Compound & Theory & Remark & Segregation energy from its most stable site in bulk Al (negative if bound) [eV] \\
\hline
Ti diffusion along the Σ5 twist grain boundary on the (001) plane of fcc Al & GGA-PBEsol & the same calculation in r2SCAN missed its lab check & -0.22 \\